DFT results

Formula, Space group, System, Theory, Remark, Solution energy without ZPE correction [eV], Solution energy including r2SCAN zero-point energy [eV]
TiAl3, I4/mmm, "one O atom captured by the Al monovacancy, the lowest of the inequivalent Al sites, O next to 2 Al and 2 Ti, including the vacancy's formation, O taken from O2 gas, removed Al referred to the pure element", r2SCAN+rVV10 on rescaled r2SCAN geometries, not checked against measurements, -1.10, -1.08